Computed values

Compound; Symmetry; System; Functional; Remark; Result
anatase TiO2; I41/amd; Cr on Ti's site, net spin 2 μB at charge 0 and 3 μB at charge -1; DD-r2SCAN; such values missed their lab check; "Franck–Condon relaxation energy in charge state 0 after a vertical transition from charge state -1 1.04 eV; Huang–Rhys factor in charge state 0, starting from the geometry of charge state -1 18; effective phonon energy ħΩ in charge state 0, along the 0/-1 configuration coordinate 52 meV; Franck–Condon relaxation energy in charge state -1 after a vertical transition from charge state 0 1.16 eV; Huang–Rhys factor in charge state -1, starting from the geometry of charge state 0 21; effective phonon energy ħΩ in charge state -1, along the 0/-1 configuration coordinate 49 meV"
ordered Hf0.5Zr0.5O2; Pc; V_O–Sc_Hf pair, O position, neighbour shell 2 Hf + 2 Zr averaging 2.19 Å, spin moment 1 μB at q = -2, 0 μB at q = -3, metastable at q = -3; r2SCAN meta-GGA; "the pair isn't bound at some charges; one charge would lose its carrier to a band; such values missed their lab check"; "Franck–Condon relaxation energy in charge state -2 after a vertical transition from charge state -3 0.62 eV; Huang–Rhys factor in charge state -2, starting from the geometry of charge state -3 15; effective phonon energy ħΩ in charge state -2, along the -2/-3 configuration coordinate 30 meV; effective phonon energy ħΩ in charge state -3, along the -2/-3 configuration coordinate 27 meV"